Calculated properties

Sn1 V1 [P6/mmm]; r2SCAN+SOC (remark: doubtful: it includes the strain energy of another functional's geometry); formation energy from the elements -0.07 eV/atom